Simulation summary

(11-1)/(-1-15)[1-10] Σ3 asymmetric tilt GB in CsCl-structured IrAl by RPBE (remark: not checked against measurements) -> GB energy 0.718 J/m^2
the aqueous cleavage of the Ti-O bond of Ti(OH)3-OSi(OH)3 (a cluster model of a silicate of Ti) by HF, 3 further explicit waters, etchant at 1 mol/L, a path on which the metal first binds the new group by r2SCAN-D4/SMD//B3LYP-D4 (remark: this method missed its lab check; the change with temperature is unreliable; the metal has fewer neighbors than in many solids, so may react far more easily than its film; the metal may hold too few waters; ωB97M-V's barriers on metals are below measured ones; forms with a further bridge, which can be much lower, were left out) -> lg(k/s⁻¹) per bond from Eyring theory at 80 °C and c(etchant) = 1 mol/L 7.7
4-atom Ir cluster on the Co(0001) surface, lowest heaped or upright form by RPBE -> shortest Ir-Ir distance in the cluster 2.48 Å, d_min to surface Co 2.38 Å, overall charge state of the cluster from Bader charge analysis -0.92 e, net spin magnetisation of the cluster by Hirshfeld partitioning 2.5 Bohr magnetons, E_adh, frozen free-cluster reference (positive = bound) 9.81 eV
HfAl (space group Cmcm), Hf vacancy by PBEsol + transition-state theory with r2SCAN vibrations (remark: the same calculation in r2SCAN missed its lab check on diffusion in compounds) -> log10 Dd ∥ c (defect diffusivity in cm²/s, T = 300 °C) -17.3